Simulation summary

compound, system, functional, total spin population on the Li atoms [electrons], total spin population on the Na atoms [electrons], total spin population on the O atoms [electrons], total spin population on the Zn atoms [electrons]
zincite (ZnO), "sodium-lithium pair (NaZn–LiZn), -1 charge state, S = 1/2, symmetry close to C1", r²SCAN on HSE06 geometries, 0.00, 0.01, 0.91, 0.09